Calculated properties

gaseous BCl3(OH2)⁺ (doublet, cation of: aquatrichloroboron) was studied in ωB97X-D3(BJ), where its shortest centre–ligand B–Cl bond distance equals 1.738 Å, its longest B(center)–Cl(ligand) distance equals 1.855 Å, its d(B–O) equals 1.545 Å, its min ∠Cl-B-Cl equals 86 °, its maximum Cl–B–Cl valence angle equals 121 ° and its smallest angle between B–Cl and B–O bonds at the same B atom equals 108 °.